Mn1 Mo1 Ti1 V1 (P4mm, #99)
functional: r²SCAN
states at the Fermi level: 1.16 per eV per atom

Ba2 In1 Ni4 Sn1 (P-3m1, #164)
functional: r²SCAN
states at the Fermi level: 0.69 per eV per atom

Cu3 Ga2 Ni4 (P-3m1, #164)
functional: r²SCAN
states at the Fermi level: 0.29 per eV per atom

Y2IrPdSi4 (Amm2)
functional: r²SCAN
states at the Fermi level: 0.32 per eV per atom